Calculations on GaAgCl₃Br [#1] with r²SCAN yield a length of lattice vector a of 5.863 Å, a b-axis length of 5.883 Å, a cell parameter along the c axis of 6.554 Å, a mass density of 3.354 g/cm^3 and a mean NN distance of 2.286 Å.